{"formula": "Cu", "case": "(111)-oriented film, ~10 Å thick", "xc": "r2SCAN", "electronic density of states near the Fermi level (within about 0.2 eV) [states/eV per atom]": 0.308}
{"formula": "(001) WGe2 surface", "sg": "No. 139", "case": "d_slab = 16.4 Å", "xc": "PBEsol", "electronic density of states near the Fermi level (within about 0.2 eV) [states/eV per atom]": 0.632}
{"formula": "(100) WMoGe2Si2 surface", "sg": "No. 12", "case": "d_slab = 12.1 Å", "xc": "PBE", "electronic density of states near the Fermi level (within about 0.2 eV) [states/eV per atom]": 0.609}
{"formula": "TiSi", "case": "(010) film, about 8 Å thick", "xc": "PBE", "electronic density of states near the Fermi level (within about 0.2 eV) [states/eV per atom]": 0.848}